First-principles data

substitutional Ag at the Ru site of the Σ5 (310)[001] symmetric tilt grain boundary in CsCl-type RuAl (most compressed Ru substitutional site, solute coverage 1/0.84 nm⁻²) was studied in DFT (r2SCAN) (remark: not checked against measurements), where its segregation energy from a substitutional site in bulk RuAl (negative if bound) equals 0.97 eV.

Within DFT (r2SCAN), antipolar orthorhombic Pbca ZrO₂ with an aluminum cation fraction of 6.25% and a compensating oxygen-vacancy concentration of 1.56% of O sites (unstressed, disorder represented by a single Zr₃₀Al₂O₆₃ quasirandom cell) (remark: not checked against measurements) is found to have a calculated band gap (counting any defect levels) of 4.14 eV.

Within CCSD(T)//PBE0-D3(BJ), the gas-phase reaction BMe3(AsH3) → BMe3 + AsH3 (remark: a ligand is only loosely held) is found to have a bond dissociation enthalpy at 298 K of 4.6 kJ/mol.

Within hybrid DFT (HSE06), Ti in an interstitial position in gallium mononitride (charge +2, spin 1, about C3v symmetry, nucleus: N with 4 Ga at 1.98 to 2.02 Å and 1 Ti at 2.34 Å, 2.34 Å from the atom with the most spin, mean of 3 alike) is found to have a principal ¹⁴N hyperfine value (smallest in size) of 1.72 MHz, a principal ¹⁴N hyperfine value (middle in size) of 2.30 MHz, a principal ¹⁴N hyperfine value (largest in size) of 4.54 MHz and a core-polarization part of the isotropic ¹⁴N hyperfine coupling of -0.73 MHz.

the OH adsorbate on the N/Ti-terminated TiN(100) facet was studied in r²SCAN+rVV10//rev-vdW-DF2 (remark: the same calculation in rev-vdW-DF2 missed its lab check), where its formation energy (against H2O(g) and H2(g)) equals -1.12 eV.

Dicarbonyl(cyclopentadienyl)(ethyl)ruthenium adsorbed on methylated amorphous SiO₂ with 2.8 Si-CH₃/nm² and 1.4 OH/nm² (model of SiOCH) (1.45 nm² surface unit cell) was studied in r²SCAN+rVV10 (remark: one patch of a glass that a learned potential made; the slab may have a lower form), where its shortest distance from the molecule's O to the surface's H equals 1.98 Å and its net Bader charge of the adsorbed molecule equals 0.00 e.

Within DFT (r2SCAN), a Zn atom (bonded to 4 O; to 5 O without the defect; 2.12 Å from the defect) at interstitial H (charge -1; as a hydroxyl; nearest metals Zn at 2.1 Å, In at 2.4 Å, Zn at 2.5 Å, Zn at 2.6 Å and Zn at 2.9 Å) in In-Ga-Zn oxide (amorphous, 5:1:6 metal atomic ratio) (remark: not checked against measurements; a learned potential made the glass; the structure isn't a minimum in HSE06; it may ionize in a larger cell; metals trap two of the electrons, and in HSE06 such forms are almost never as stable as charge +1; includes a lasting rearrangement of the glass; without the cell's charged background, about 0.2 eV higher per unit of positive charge; with the core hole its sign may differ) is found to have an initial-state Zn 1s binding-energy shift (relative to its element's mean in the defect-free film) of 0.54 eV and an initial-state Zn 1s binding-energy shift (relative to the same atom without the defect) of 0.43 eV.

Within r²SCAN+rVV10, wurtzite-structure GaN containing 12.5 at.% magnesium and 12.5 at.% zirconium relative to total cations (zero stress, single Ga₃₆Mg₆Zr₆N₄₈ SQS, homogeneous polarization switching via the nonpolar h-BN-like phase) (remark: not checked against measurements) is found to have a switching barrier of 274.8 meV per formula unit, an energy of the reversed state relative to the start, with the dopants left in place of -2.3 meV per formula unit and a spontaneous polarization (half the charge switched along c) of 121.9 μC/cm².